Calculations on beryllium on the indium site in cubic In<sub>2</sub>O<sub>3</sub> (charge 0, spin 1/2, on the In site with 6 O at a mean 2.19 Å, about C1 symmetry, nucleus: In with 6 O at 2.09 to 2.21 Å, 2.18 Å from the atom with the most spin) with HSE (remark: a lower, rearranged state exists) yield an indium-115 quadrupole coupling constant eQV_zz/h of -177 MHz, an EFG asymmetry parameter η of 0.24, an atomic spin population (Voronoi partitioning) of -0.009 electrons, a PAW-sphere s spin population of the atom of -0.005 electrons, a spin-up minus spin-down p occupation in the atom's PAW sphere of -0.007 electrons and a N<sub>d</sub>↑ − N<sub>d</sub>↓ in the atom's PAW sphere of -0.001 electrons.